Calculated properties

TiTa3CN3 (#156) by r²SCAN => density 12.49 g/cc, average distance from each atom to its closest neighbor 2.172 angstrom, a 3.040 angstrom, c-axis lattice parameter 10.70 angstrom, ⟨d⟩ from the Ta site to its 6 NNs 2.215 angstrom
indium zinc antimonide InZnSb (#160) by GGA-PBEsol => density 6.782 g/cc, average distance from each atom to its closest neighbor 2.883 angstrom, a 4.711 angstrom, c-axis lattice parameter 11.54 angstrom, mean first-shell distance at the Zn site 3.113 angstrom
lutetium nickel gallium germanide Lu3NiGa2Ge3 (#189) by r²SCAN => density 9.456 g/cc, average distance from each atom to its closest neighbor 2.647 angstrom, a 6.873 angstrom, c-axis lattice parameter 4.039 angstrom, ⟨d⟩ from the Ge site to its 6 NNs 2.734 angstrom
potassium sodium bismuth phosphide K6Na6BiP3 (#8) by r²SCAN => density 2.286 g/cc, average distance from each atom to its closest neighbor 3.127 angstrom, a 22.26 angstrom, unit cell dimension b 5.284 angstrom, c-axis lattice parameter 9.123 angstrom, conventional unit cell angle β 114.1 deg